Simulation summary

1. SnSrO3 (space group C222_1), neutral Sr vacancy (5-fold site), 40-atom cell: PBEsol total spin magnetic moment of the cell 2 μB, largest on-site spin moment 0.469 μB
2. ordered In0.25Al0.75P (space group P-4m2), Pb on the In site, 1 in 4: LAK (remark: doubtful: it includes the strain energy of another functional's geometry) ΔE_sub 2.1 eV
3. Cu2La4O (space group I4/mmm): PBEsol near-Fermi-level density of states (DOS, window half-width ≈ 0.2 eV) 0.772 states/eV per atom, G_VRH 22.13 GPa, E_Hill 59.78 GPa, second-order elastic constant C11 109.8 GPa, second-order elastic constant C12 34.92 GPa, second-order elastic constant C13 52.10 GPa
4. ScBiRu2O6 (space group R3): PBEsol+DMFT maximum dynamically screened moment of a d shell in the paramagnetic state 0.612 μB, largest equal-time local magnetic moment of any d shell 1.396 μB
5. (100)-oriented β′-Cu4Ti surface, 5.8 Å film: LDA near-Fermi-level density of states (DOS, window half-width ≈ 0.2 eV) 0.871 states/eV per atom
6. SrCuBi (space group R3m): SOGGA (remark: doubtful: it includes the strain energy of another functional's geometry) formation energy per atom -0.4 eV atom⁻¹
7. BiAu4Ba (space group F-43m): r2SCAN a 8.213 Å
8. WCrN2 (space group R3m): r2SCAN (remark: not the ground state) total magnetic moment per atom 0.7 μB/atom